{"formula": "hydroxylated monoclinic HfO2(001), with 7.6 bridging OH per nm²", "case": "recoil ejection of OH from the surface, single trajectory, recoil energy 7.952 eV, whole OH group kicked along the outward surface normal, 2 O–Hf bonds to the surface, group's O atom 0.51 Å below the topmost atom, 1.06 nm² cell, 0 K", "xc": "r2SCAN molecular dynamics", "net rise of the OH over the first 5.79 fs [Å]": 0.54, "net rise of the OH over the first 12.15 fs [Å]": 1.06, "net rise of the OH over the first 19.34 fs [Å]": 1.58, "net rise of the OH over the first 26.09 fs [Å]": 2.00, "net rise of the OH over the first 35.02 fs [Å]": 2.50, "net rise of the OH over the first 45.38 fs [Å]": 3.01}